{"formula": "CaAl₂As₂", "sg": "P6₃/mmc", "xc": "GW (G0W0 from r²SCAN)", "calculated direct band gap [eV]": 2.099}
{"formula": "Sc₂FeRu₃C₂P₂", "sg": "Cm", "xc": "r2SCAN meta-GGA", "unit-cell parameter a [angstrom]": 10.97, "b-axis length [angstrom]": 3.568, "c-axis length [angstrom]": 6.766, "mass density [g/cc]": 6.709, "average nearest-neighbor distance ⟨d_NN⟩ [angstrom]": 2.036, "β (conventional cell) [degrees]": 90.66}
{"formula": "Ba₂ScBiSn₂O₉", "sg": "Cmmm", "xc": "mTASK", "threshold energy for strong absorption (10 per micrometer) [eV]": 3.921, "reflectance at 589 nm [%]": 13.31, "refractive index at a wavelength of 589 nm": 2.149, "absorption index k at 589 nm": 0.000, "refractive index at a wavelength of 193 nm": 1.837, "absorption index k at 193 nm": 1.040}
{"formula": "BeAu₂GeO₄", "sg": "I-4", "xc": "HSE06 hybrid DFT", "remark": "doubtful", "calculated direct band gap [eV]": 0.736}